[r2SCAN+rVV10] a free-standing (001) film of 6 cation layers cut from polar orthorhombic (Pca21) Hf0.5Zr0.5O2, polar axis c, Hf and Zr in alternate planes, 1×2 cell, with 2 × (OH⁻ added on the positive face and H⁺ added on the negative face), doped with 2 Lu for Hf and 1 O vacancy per 53 Å² cell, dopants in the middle layers (remark: not checked against measurements): site-averaged lutetium effective coordination number = 5.8, average Lu–ligand distance in the first coordination shell = 2.192 Å, average Bader effective charge of Lu = 2.12 e, shortest Lu–Lu distance = 3.40 Å, distance from the O vacancy to the nearest Lu atom = 1.98 Å, avg. bond-vector change (far from dopants) = 0.14 Å